Computed values

Within r2SCAN meta-GGA, magnesium selenide in No. 65 is found to have a net magnetization of 0.00 Bohr magnetons per atom.
K₂TeOF₄ in No. 63 was studied in G0W0@r2SCAN (with r2SCAN's spin-orbit coupling added), where its calculated min. direct gap (G0W0, incl. SOC) equals 8.28 eV and its calculated difference between the direct and fundamental band gaps (G0W0+SOC) equals 0.07 eV.